rhombohedral RuSi [R-3m]; LDA; V/N 12.1 A^3/atom
orthorhombic Al2BaTe4 [Cccm]; AM05 (remark: doubtful: it includes the strain energy of another functional's geometry); enthalpy of formation -0.85 eV/atom